Cu4InB6Se6 (R-3) / r2SCANh / theoretical direct band gap: 1.11 eV / crystallographic density Dx: 4.70 g cm⁻³ / energy relative to the most stable decomposition products: 74 meV per atom
Li3Nb3MoRu4Ge4 (R3m, no. 160) / HSE / theoretical direct band gap: 0.69 eV / energy relative to the most stable decomposition products: 14 meV per atom